DFT results

compound & symmetry & system & functional & remark & result \\
\hline
orthorhombic CoYGe2 & Cmcm & - & DFT (r2SCAN) & - & calculated density 6.95 g/cc; energy relative to competing phases 7 meV/atom; energy of cohesion 4.76 eV per atom; electronic density of states at the Fermi level N(EF) 0.43 per eV per atom \\
tetragonal InCoSc2 & P4/mmm & - & r2SCAN+rVV10 & - & compression modulus 87 GPa \\
Zn3CoFe8O16 & R3m & - & r2SCAN+U & - & formation energy from the elements -1.68 eV per atom \\
R-niobium pentoxide & - & (111) surface & DFT (r2SCAN) & - & E_surf 0.81 J/m^2 \\
rhombohedral Tl4Ho3 & R-3 & - & linear response in r2SCAN & - & r2SCAN electron-phonon coupling strength 0.89 \\
tetragonal CoTa4As & P4/nbm & - & r2SCAN+rVV10 & the magnetic order is undecided & total magnetic moment per atom 0.00 μB per atom \\
monoclinic CoP2O6 (cobalt metaphosphate) & C2/c & - & r2SCAN+U & the magnetic order is undecided & site magnetic moment (max.) 2.64 μ_B; volume magnetization μ0M 0.16 T; energy advantage of parallel spin alignment over the best alternative arrangement -1 meV per magnetic atom \\
tetragonal Cu3Li2 & I4/mmm & - & r2SCAN, with independent particles & - & extinction coefficient κ of the film at a wavelength of 193 nm 1.31; n (film, λ = 193 nm) 0.67 \\